First-principles data

Calculations on Nd substituting for Ce (21-fold site) in CeNiB4 (I4/mmm) (1 in 4) with hybrid DFT (HSE06) yield an electronic density of states near the Fermi level (within about 0.4 eV) of 0.178 states/eV per atom, a spin polarisation in the vicinity of the Fermi level of 22.09 %, a total magnetization of the cell of 7.954 μB and a highest spin moment of any atom of 3.024 μB.
With HLE17, we obtain for orthorhombic ZrTe2 (No. 36) (remark: doubtful) an electronic density of states near the Fermi level (within about 0.4 eV) of 0.278 states/eV per atom.
Calculations on a S atom occupying a C lattice site (SC) (site 2 of 2) in orthorhombic Ti3MoC3 (No. 63) (1 in 12) with BEEF-vdW yield an electronic density of states near the Fermi level (within about 0.4 eV) of 0.438 states/eV per atom.
Calculations on TaNbW2Ru4Co8 (I4mm) with DFT (r2SCAN) yield an electronic density of states near the Fermi level (within about 0.4 eV) of 0.789 states/eV per atom and an energy of mixing ΔE_mix (reference states: TaWRu2Co4 and NbWRu2Co4, both in space group P4mm) of 0.042 meV per atom.